| formula | symmetry | functional | remark | result |
|---|---|---|---|---|
| Au6GaGe | #2 | r²SCAN | - | gold 5d density of states at the Fermi energy per eV per gold atom 0.098; gallium 4s density of states at the Fermi energy per eV per gallium atom 0.14; gallium 4p density of states at the Fermi energy per eV per gallium atom 0.34; germanium 4s density of states at the Fermi energy per eV per germanium atom 0.086; germanium 4p density of states at the Fermi energy per eV per germanium atom 0.49 |
| La6Ir3Ge | #11 | r²SCAN | - | 5d orbital population per La atom (occupied states) 2.1; occupied La 5d band centre relative to EF -2.25 eV; 4f orbital population per La atom (occupied states) 0.2; occupied La 4f band centre relative to EF -2.12 eV; 5d orbital population per Ir atom (occupied states) 8.0; occupied Ir 5d band centre relative to EF -2.68 eV |
| Rb2Cd3SiAs4 | #8 | r2SCAN+rVV10 | - | cell volume per atom 27.5 Å^3/atom |
| Zr3Ir2PdAl3 | #189 | r²SCAN | - | absorptive part ε2 of the interband dielectric function averaged from 800 to 2500 nm 28 |
| Rb2SrAs2O6 | #12 | r²SCAN | - | E_above_hull 35 meV/atom; atomisation energy per atom 4.38 eV/atom; D_calc 4.12 g/cm3 |
| SrCo2(PO4)2·2H2O | C2/m | HSE06 | - | theoretical smallest valence-to-conduction band separation at the same k-point 4.62 eV |
| NaPbBiS3 | #11 | r2SCAN shifted to the HSE06 gap + SOC | - | theoretical offset of the absorption onset above the band gap 0.23 eV; direct absorption edge (α = 10 μm⁻¹) 2.06 eV; direct contribution to the absorption coefficient at 589 nm 12 per μm; ideal solar cell efficiency η (thickness L = 0.5 μm, direct absorption) 25.5 % |
| schneiderhöhnite (Fe4As5O13) | - | r2SCAN+U | - | net spin moment 0.18 μB/atom |
| TiZnAl6 | P4/mmm | r²SCAN | - | titanium 3d density of states at the Fermi energy per eV per titanium atom 1.29; zinc 3d density of states at the Fermi energy per eV per zinc atom 0.012; aluminum 3p density of states at the Fermi energy per eV per aluminum atom 0.19 |
| Ca6PS4 | #63 | r²SCAN | - | cell volume per atom 24.4 Å^3/atom |
| K3Sm3ThSe8 | #166 | HSE06 | 4f levels left out | theoretical smallest valence-to-conduction band separation at the same k-point 2.74 eV; theoretical fundamental gap including spin–orbit effects 2.59 eV; theoretical SOC-corrected minimum direct gap 2.59 eV |
| RbMg(CO3)F | P-62m | r²SCAN | - | me* 0.57 m0 |